Relaxed structures from a DFT study of Ti on Al's site at the threading edge (a-type) dislocation in AlN (P63mc)

They can include metastable forms and reference structures, such as a clean host or a free molecule. Learned potentials proposed many of the starting structures, and made any amorphous part.

The defect in the dipole's cell (Al339N340Ti, charge -1), relaxed in r2SCAN:
680
Lattice="26.4386 0 -0.0002 1.6211 26.9622 -0.0001 0 0 9.9566" pbc="T T T"
Al 20.034 21.85 0.048
Al 16.861 22.148 0
N 8.991 9.063 1.824
N 22.215 16.216 1.829
N 23.565 19.015 1.819
N 20.955 19.122 1.822
N 18.9 0.192 1.905
N 22.169 0.15 1.901
N 25.476 0.26 1.898
N 2.361 0.426 1.897
N 15.577 0.376 1.903
N 5.68 0.598 1.9
N 12.257 0.576 1.903
N 8.969 0.672 1.903
N 20.555 2.822 1.898
N 23.789 2.829 1.897
N 0.625 2.935 1.897
N 17.31 2.907 1.901
N 3.941 3.103 1.9
N 14.007 3.087 1.902
N 7.301 3.308 1.903
N 10.652 3.306 1.905
N 19 5.524 1.896
N 22.177 5.481 1.893
N 25.364 5.519 1.894
N 2.152 5.643 1.899
N 15.795 5.647 1.902
N 5.447 5.859 1.908
N 12.511 5.867 1.91
N 8.991 6.253 1.935
N 20.658 8.193 1.885
N 23.721 8.182 1.883
N 17.618 8.296 1.886
N 26.776 8.27 1.884
N 3.34 8.456 1.882
N 14.634 8.481 1.884
N 6.218 8.743 1.859
N 11.764 8.759 1.86
N 22.197 10.884 1.873
N 25.184 10.932 1.873
N 19.218 10.967 1.877
N 1.693 11.112 1.877
N 16.283 11.161 1.881
N 4.598 11.363 1.873
N 13.381 11.39 1.875
N 7.492 11.617 1.861
N 10.486 11.625 1.861
N 20.728 13.619 1.862
N 23.683 13.585 1.857
N 17.823 13.844 1.877
N 26.603 13.768 1.869
N 3.07 14.015 1.875
N 14.91 14.057 1.879
N 5.995 14.231 1.872
N 11.982 14.248 1.874
N 8.989 14.309 1.872
N 25.096 16.401 1.851
N 19.35 16.512 1.871
N 1.544 16.673 1.87
N 16.437 16.733 1.878
N 4.483 16.873 1.875
N 13.491 16.902 1.88
N 7.478 16.98 1.878
N 10.495 16.989 1.879
N 26.369 19.321 1.858
N 18.057 19.39 1.876
N 2.883 19.507 1.875
N 5.913 19.628 1.881
N 15.077 19.552 1.884
N 8.978 19.678 1.884
N 12.042 19.652 1.885
N 24.166 21.834 1.891
N 20.122 21.905 1.923
N 27.412 22.048 1.892
N 16.887 22.133 1.902
N 4.189 22.213 1.889
N 7.375 22.313 1.89
N 10.544 22.334 1.892
N 13.707 22.274 1.895
N 22.147 24.407 1.91
N 25.526 24.545 1.899
N 18.755 24.633 1.902
N 2.417 24.724 1.894
N 15.444 24.835 1.901
N 5.705 24.884 1.894
N 8.956 24.974 1.896
N 12.189 24.958 1.899
Ti 22.316 20.655 2.321
Al 22.223 17.951 2.437
Al 25.035 18.186 2.443
Al 25.841 21.063 2.448
Al 18.92 2 2.477
Al 22.169 1.958 2.476
Al 25.445 2.053 2.477
Al 2.313 2.215 2.478
Al 15.626 2.172 2.479
Al 5.649 2.398 2.478
Al 12.298 2.379 2.479
Al 8.976 2.484 2.479
Al 20.579 4.62 2.479
Al 23.776 4.627 2.478
Al 0.563 4.725 2.48
Al 17.373 4.706 2.481
Al 3.836 4.888 2.483
Al 14.115 4.878 2.483
Al 7.195 5.096 2.505
Al 10.759 5.098 2.502
Al 19.105 7.321 2.482
Al 22.186 7.277 2.48
Al 25.276 7.315 2.481
Al 1.907 7.433 2.484
Al 16.055 7.442 2.485
Al 4.909 7.623 2.487
Al 13.07 7.634 2.488
Al 7.739 7.93 2.494
Al 10.249 7.938 2.495
Al 20.686 9.985 2.478
Al 23.704 9.974 2.477
Al 17.695 10.094 2.481
Al 26.709 10.065 2.479
Al 3.227 10.254 2.479
Al 14.755 10.284 2.481
Al 6.129 10.519 2.477
Al 11.856 10.536 2.478
Al 8.992 10.761 2.476
Al 22.198 12.666 2.47
Al 25.186 12.716 2.472
Al 19.221 12.756 2.475
Al 1.685 12.908 2.475
Al 16.304 12.964 2.478
Al 4.594 13.152 2.476
Al 13.391 13.181 2.478
Al 7.509 13.368 2.48
Al 10.473 13.376 2.481
Al 20.716 15.392 2.465
Al 23.695 15.351 2.459
Al 17.834 15.647 2.474
Al 26.608 15.559 2.467
Al 3.067 15.81 2.474
Al 14.919 15.854 2.478
Al 6.005 16.006 2.479
Al 11.974 16.024 2.481
Al 8.989 16.08 2.481
Al 19.452 18.322 2.457
Al 1.456 18.471 2.468
Al 16.527 18.532 2.475
Al 4.426 18.659 2.475
Al 13.537 18.689 2.479
Al 7.456 18.761 2.478
Al 10.505 18.771 2.479
Al 18.462 21.155 2.451
Al 2.627 21.28 2.465
Al 15.261 21.334 2.473
Al 5.807 21.41 2.472
Al 12.111 21.437 2.477
Al 8.965 21.463 2.476
Al 23.889 23.6 2.455
Al 20.386 23.658 2.451
Al 27.236 23.824 2.465
Al 17.053 23.914 2.472
Al 4.096 23.995 2.47
Al 7.348 24.101 2.474
Al 10.568 24.124 2.476
Al 13.789 24.062 2.476
Al 22.149 26.241 2.471
Al 25.466 26.336 2.473
Al 18.822 26.424 2.471
Al 2.354 26.509 2.474
Al 15.501 26.628 2.477
Al 5.672 26.675 2.474
Al 8.957 26.771 2.476
Al 12.216 26.757 2.477
N 7.708 7.84 4.347
N 10.281 7.847 4.347
N 8.993 10.731 4.333
N 23.709 15.315 4.335
N 20.699 15.355 4.343
N 22.21 17.88 4.301
N 25.053 18.144 4.316
N 18.917 2.028 4.39
N 22.171 1.982 4.388
N 25.447 2.079 4.387
N 2.316 2.245 4.388
N 15.621 2.205 4.39
N 5.654 2.426 4.393
N 12.292 2.408 4.395
N 8.975 2.509 4.394
N 20.58 4.634 4.383
N 23.777 4.641 4.383
N 0.561 4.743 4.384
N 17.375 4.722 4.386
N 3.833 4.91 4.389
N 14.117 4.899 4.391
N 7.214 5.13 4.397
N 10.743 5.131 4.398
N 19.11 7.318 4.375
N 22.187 7.276 4.374
N 25.273 7.314 4.373
N 1.895 7.426 4.372
N 16.069 7.431 4.374
N 4.879 7.599 4.366
N 13.101 7.608 4.368
N 20.682 9.972 4.367
N 23.706 9.962 4.366
N 26.717 10.048 4.366
N 17.688 10.075 4.369
N 3.235 10.232 4.367
N 14.75 10.262 4.37
N 6.135 10.49 4.358
N 11.852 10.506 4.359
N 22.196 12.645 4.356
N 19.205 12.731 4.361
N 25.201 12.692 4.356
N 1.703 12.884 4.363
N 16.291 12.942 4.369
N 4.611 13.129 4.364
N 13.378 13.157 4.367
N 7.519 13.347 4.356
N 10.466 13.355 4.356
N 26.626 15.531 4.352
N 17.826 15.629 4.364
N 3.083 15.788 4.363
N 14.908 15.833 4.369
N 6.015 15.99 4.364
N 11.966 16.008 4.367
N 8.989 16.067 4.365
N 19.461 18.317 4.356
N 1.46 18.45 4.359
N 16.528 18.515 4.371
N 4.429 18.649 4.368
N 13.535 18.678 4.374
N 7.457 18.756 4.371
N 10.503 18.765 4.373
N 22.56 20.615 4.393
N 25.825 21.062 4.384
N 18.421 21.163 4.372
N 2.619 21.287 4.38
N 15.256 21.337 4.382
N 5.804 21.419 4.379
N 12.11 21.442 4.382
N 8.964 21.47 4.38
N 23.856 23.635 4.389
N 20.381 23.739 4.381
N 17.048 23.945 4.393
N 27.231 23.852 4.382
N 4.096 24.019 4.383
N 7.349 24.12 4.384
N 10.568 24.141 4.385
N 13.787 24.081 4.388
N 22.144 26.277 4.395
N 25.464 26.361 4.39
N 2.357 26.54 4.386
N 18.814 26.473 4.388
N 5.676 26.704 4.387
N 15.494 26.66 4.392
N 8.959 26.795 4.389
N 12.213 26.78 4.39
Al 5.434 5.867 4.943
Al 12.527 5.874 4.944
Al 8.993 6.308 4.864
Al 8.992 9.004 4.946
Al 25.094 16.386 4.948
Al 23.532 18.979 4.902
Al 24.032 21.802 4.932
Al 18.896 0.218 4.965
Al 22.168 0.17 4.963
Al 25.472 0.279 4.963
Al 15.573 0.407 4.968
Al 2.359 0.452 4.964
Al 5.68 0.62 4.964
Al 12.257 0.597 4.966
Al 8.97 0.69 4.964
Al 20.556 2.838 4.965
Al 23.789 2.847 4.964
Al 17.31 2.928 4.965
Al 0.623 2.956 4.963
Al 3.939 3.127 4.962
Al 14.008 3.111 4.963
Al 7.301 3.334 4.957
Al 10.653 3.33 4.957
Al 19.005 5.532 4.964
Al 22.178 5.49 4.964
Al 25.36 5.53 4.963
Al 2.141 5.654 4.959
Al 15.806 5.656 4.96
Al 20.659 8.191 4.966
Al 23.721 8.182 4.966
Al 17.622 8.289 4.968
Al 26.773 8.266 4.966
Al 3.333 8.443 4.967
Al 14.642 8.466 4.968
Al 6.222 8.709 4.959
Al 11.762 8.724 4.96
Al 22.197 10.877 4.965
Al 25.19 10.922 4.965
Al 19.212 10.956 4.967
Al 1.702 11.097 4.965
Al 16.277 11.145 4.967
Al 4.61 11.342 4.965
Al 13.372 11.368 4.967
Al 7.504 11.589 4.965
Al 10.477 11.597 4.965
Al 20.721 13.606 4.963
Al 23.689 13.571 4.961
Al 17.816 13.833 4.964
Al 26.614 13.753 4.96
Al 3.083 13.996 4.963
Al 14.899 14.038 4.968
Al 6.008 14.212 4.967
Al 11.972 14.229 4.969
Al 8.99 14.295 4.967
Al 22.215 16.194 4.951
Al 19.364 16.508 4.956
Al 1.546 16.656 4.96
Al 16.439 16.718 4.969
Al 4.487 16.859 4.967
Al 13.489 16.887 4.971
Al 7.48 16.97 4.969
Al 10.494 16.979 4.97
Al 21.034 19.1 5.001
Al 26.331 19.295 4.958
Al 18.088 19.377 4.976
Al 2.864 19.497 4.966
Al 15.092 19.541 4.974
Al 5.906 19.625 4.969
Al 12.048 19.647 4.972
Al 8.977 19.677 4.97
Al 16.879 22.147 4.975
Al 27.374 22.054 4.954
Al 4.175 22.223 4.964
Al 7.372 22.322 4.967
Al 10.546 22.342 4.969
Al 13.713 22.28 4.97
Al 22.138 24.44 4.967
Al 25.503 24.546 4.96
Al 2.406 24.743 4.963
Al 18.744 24.686 4.981
Al 5.702 24.903 4.965
Al 15.446 24.856 4.97
Al 8.957 24.989 4.966
Al 12.192 24.973 4.967
Al 19.929 22.064 5.058
N 6.218 8.743 6.838
N 11.764 8.76 6.838
N 8.991 9.063 6.802
N 7.492 11.617 6.839
N 10.487 11.625 6.839
N 20.729 13.621 6.841
N 23.684 13.583 6.837
N 26.605 13.764 6.846
N 22.219 16.212 6.809
N 25.101 16.39 6.826
N 19.363 16.532 6.841
N 1.545 16.672 6.849
N 23.597 18.974 6.768
N 26.375 19.316 6.839
N 24.092 21.797 6.848
N 19.989 21.979 6.842
N 22.166 0.147 6.88
N 18.897 0.195 6.882
N 25.472 0.253 6.876
N 2.36 0.425 6.875
N 15.573 0.384 6.882
N 5.679 0.598 6.878
N 12.255 0.578 6.881
N 8.968 0.672 6.881
N 20.555 2.822 6.876
N 23.788 2.828 6.876
N 0.624 2.932 6.876
N 17.31 2.909 6.879
N 3.941 3.102 6.878
N 14.006 3.089 6.881
N 7.301 3.308 6.882
N 10.652 3.307 6.883
N 19 5.524 6.874
N 22.177 5.481 6.871
N 25.364 5.518 6.873
N 2.152 5.642 6.877
N 15.795 5.648 6.88
N 5.447 5.858 6.886
N 12.511 5.869 6.888
N 8.991 6.253 6.913
N 20.658 8.193 6.863
N 23.721 8.182 6.862
N 17.618 8.296 6.865
N 26.776 8.269 6.862
N 3.34 8.455 6.86
N 14.634 8.482 6.862
N 22.197 10.884 6.851
N 25.185 10.931 6.852
N 19.219 10.969 6.855
N 1.694 11.111 6.855
N 16.285 11.163 6.859
N 4.598 11.363 6.852
N 13.382 11.391 6.853
N 17.826 13.851 6.854
N 3.07 14.014 6.853
N 14.911 14.058 6.857
N 5.996 14.231 6.851
N 11.983 14.248 6.853
N 8.989 14.309 6.85
N 16.44 16.736 6.856
N 4.483 16.873 6.854
N 13.493 16.902 6.858
N 7.478 16.98 6.856
N 10.496 16.989 6.857
N 21.004 19.203 6.853
N 18.058 19.398 6.85
N 2.886 19.508 6.852
N 5.914 19.629 6.859
N 15.078 19.552 6.862
N 8.978 19.678 6.862
N 12.042 19.652 6.863
N 27.406 22.049 6.856
N 16.86 22.139 6.868
N 4.187 22.213 6.865
N 7.375 22.313 6.868
N 10.542 22.335 6.869
N 13.701 22.275 6.87
N 22.133 24.404 6.891
N 25.511 24.522 6.876
N 2.414 24.721 6.871
N 18.741 24.659 6.89
N 15.439 24.839 6.878
N 5.704 24.883 6.872
N 8.955 24.974 6.874
N 12.188 24.959 6.876
Al 22.197 12.666 7.45
Al 23.698 15.347 7.443
Al 20.714 15.395 7.446
Al 26.612 15.551 7.446
Al 22.222 17.941 7.418
Al 25.059 18.161 7.433
Al 19.468 18.353 7.444
Al 1.465 18.469 7.449
Al 22.75 20.511 7.442
Al 25.866 21.059 7.424
Al 2.628 21.281 7.441
Al 5.807 21.411 7.449
Al 23.866 23.589 7.445
Al 27.235 23.822 7.444
Al 4.095 23.995 7.448
Al 25.46 26.325 7.449
Al 18.921 2.002 7.457
Al 22.168 1.955 7.455
Al 25.443 2.049 7.455
Al 2.313 2.214 7.456
Al 15.625 2.177 7.459
Al 5.649 2.398 7.457
Al 12.297 2.381 7.458
Al 8.976 2.485 7.457
Al 20.579 4.62 7.457
Al 23.776 4.625 7.457
Al 0.562 4.724 7.458
Al 17.373 4.707 7.459
Al 3.836 4.888 7.461
Al 14.114 4.88 7.462
Al 7.195 5.096 7.483
Al 10.759 5.099 7.48
Al 19.105 7.322 7.461
Al 22.186 7.277 7.459
Al 25.276 7.314 7.459
Al 1.907 7.433 7.463
Al 16.055 7.443 7.464
Al 4.909 7.623 7.466
Al 13.07 7.635 7.466
Al 7.739 7.929 7.473
Al 10.25 7.939 7.473
Al 20.685 9.986 7.457
Al 23.703 9.974 7.456
Al 17.695 10.095 7.459
Al 26.71 10.064 7.458
Al 3.228 10.253 7.458
Al 14.755 10.285 7.459
Al 6.129 10.519 7.455
Al 11.856 10.536 7.456
Al 8.992 10.761 7.454
Al 25.187 12.714 7.451
Al 19.222 12.758 7.454
Al 1.686 12.906 7.453
Al 16.307 12.968 7.455
Al 4.595 13.152 7.455
Al 13.392 13.181 7.457
Al 7.51 13.368 7.459
Al 10.473 13.376 7.459
Al 17.843 15.659 7.451
Al 3.069 15.81 7.452
Al 14.922 15.855 7.457
Al 6.005 16.006 7.457
Al 11.975 16.024 7.459
Al 8.989 16.08 7.459
Al 16.53 18.533 7.458
Al 4.429 18.659 7.453
Al 13.537 18.688 7.458
Al 7.457 18.761 7.456
Al 10.505 18.77 7.457
Al 18.421 21.167 7.451
Al 15.249 21.336 7.455
Al 12.107 21.437 7.455
Al 8.964 21.463 7.453
Al 20.37 23.655 7.468
Al 17.044 23.917 7.453
Al 7.347 24.101 7.452
Al 10.567 24.125 7.454
Al 13.786 24.063 7.454
Al 22.144 26.239 7.453
Al 18.817 26.436 7.462
Al 2.353 26.507 7.451
Al 15.499 26.631 7.456
Al 5.671 26.675 7.452
Al 8.957 26.772 7.454
Al 12.215 26.758 7.455
N 1.895 7.426 9.35
N 4.879 7.599 9.344
N 13.101 7.606 9.346
N 7.708 7.84 9.325
N 10.281 7.846 9.325
N 20.683 9.972 9.345
N 23.706 9.963 9.344
N 26.715 10.05 9.345
N 17.688 10.075 9.347
N 3.235 10.232 9.345
N 14.749 10.26 9.348
N 6.134 10.49 9.336
N 11.852 10.505 9.337
N 8.993 10.731 9.311
N 22.195 12.647 9.334
N 19.206 12.731 9.339
N 25.197 12.697 9.335
N 1.702 12.884 9.341
N 16.288 12.937 9.346
N 4.611 13.129 9.342
N 13.376 13.156 9.345
N 7.519 13.347 9.334
N 10.465 13.355 9.335
N 23.697 15.329 9.317
N 20.695 15.359 9.322
N 26.625 15.528 9.331
N 17.816 15.616 9.34
N 3.083 15.787 9.342
N 14.904 15.83 9.348
N 6.015 15.99 9.342
N 11.964 16.007 9.345
N 8.989 16.067 9.343
N 22.178 17.924 9.274
N 25.054 18.137 9.304
N 19.4 18.269 9.318
N 1.466 18.448 9.338
N 4.432 18.648 9.347
N 7.457 18.756 9.35
N 22.849 20.607 9.326
N 25.901 21.075 9.346
N 18.917 2.021 9.369
N 22.169 1.978 9.367
N 25.447 2.08 9.364
N 2.317 2.246 9.365
N 15.624 2.198 9.371
N 5.655 2.427 9.371
N 12.292 2.408 9.373
N 8.975 2.509 9.373
N 20.58 4.632 9.362
N 23.776 4.64 9.361
N 0.561 4.744 9.362
N 17.376 4.719 9.365
N 3.833 4.911 9.367
N 14.118 4.897 9.37
N 7.214 5.131 9.375
N 10.744 5.13 9.376
N 19.11 7.317 9.353
N 22.187 7.276 9.352
N 25.272 7.314 9.351
N 16.069 7.43 9.352
N 16.505 18.511 9.35
N 13.526 18.678 9.352
N 10.5 18.765 9.351
N 18.339 21.167 9.362
N 2.637 21.289 9.355
N 15.233 21.341 9.365
N 5.809 21.419 9.357
N 12.103 21.443 9.36
N 8.963 21.47 9.358
N 23.883 23.634 9.367
N 20.389 23.66 9.39
N 17.037 23.944 9.371
N 27.243 23.856 9.361
N 4.1 24.021 9.361
N 7.35 24.12 9.362
N 10.567 24.141 9.364
N 13.783 24.082 9.367
N 22.143 26.261 9.375
N 18.82 26.449 9.376
N 25.468 26.364 9.364
N 2.359 26.543 9.364
N 5.677 26.705 9.366
N 15.493 26.66 9.371
N 8.959 26.796 9.367
N 12.213 26.781 9.369
Al 8.993 6.308 9.843
Al 18.897 0.207 9.944
Al 22.167 0.164 9.94
Al 25.474 0.281 9.941
Al 15.579 0.395 9.946
Al 2.36 0.454 9.942
Al 5.681 0.621 9.942
Al 12.257 0.597 9.944
Al 8.969 0.69 9.942
Al 20.555 2.835 9.943
Al 23.789 2.845 9.942
Al 17.311 2.924 9.943
Al 0.623 2.957 9.941
Al 3.939 3.128 9.94
Al 14.01 3.107 9.942
Al 7.302 3.334 9.935
Al 10.653 3.33 9.935
Al 19.005 5.531 9.942
Al 22.178 5.489 9.942
Al 25.36 5.53 9.941
Al 2.141 5.655 9.937
Al 15.807 5.654 9.938
Al 5.434 5.867 9.921
Al 12.527 5.873 9.922
Al 20.659 8.191 9.945
Al 23.72 8.182 9.944
Al 17.622 8.288 9.946
Al 26.772 8.267 9.944
Al 3.333 8.443 9.945
Al 14.642 8.464 9.946
Al 6.222 8.709 9.937
Al 11.762 8.723 9.938
Al 8.992 9.004 9.924
Al 22.196 10.878 9.944
Al 25.188 10.925 9.944
Al 19.212 10.956 9.945
Al 1.702 11.097 9.944
Al 16.276 11.143 9.945
Al 4.609 11.342 9.943
Al 13.372 11.367 9.945
Al 7.504 11.589 9.943
Al 10.477 11.597 9.943
Al 20.721 13.609 9.941
Al 23.684 13.581 9.939
Al 17.812 13.827 9.941
Al 26.614 13.752 9.94
Al 3.083 13.996 9.942
Al 14.899 14.037 9.945
Al 6.008 14.212 9.945
Al 11.972 14.229 9.947
Al 8.99 14.295 9.945
Al 22.201 16.228 9.927
Al 25.095 16.385 9.932
Al 19.348 16.499 9.935
Al 1.546 16.656 9.938
Al 16.435 16.715 9.944
Al 4.487 16.858 9.945
Al 13.487 16.887 9.949
Al 7.479 16.97 9.947
Al 10.493 16.979 9.948
Al 23.532 18.974 9.924
Al 20.941 19.185 9.894
Al 26.337 19.301 9.933
Al 18.07 19.375 9.945
Al 2.868 19.498 9.945
Al 5.907 19.625 9.947
Al 8.976 19.677 9.948
Al 24.147 21.806 9.947
Al 27.407 22.06 9.943
Al 4.184 22.225 9.944
Al 7.373 22.323 9.946
Al 10.543 22.343 9.947
Al 22.142 24.409 9.942
Al 18.761 24.633 9.948
Al 25.513 24.553 9.939
Al 2.412 24.748 9.942
Al 5.704 24.905 9.943
Al 15.445 24.855 9.947
Al 8.957 24.99 9.944
Al 12.19 24.974 9.946
Al 15.081 19.543 9.951
Al 12.043 19.648 9.95
Al 13.703 22.282 9.95
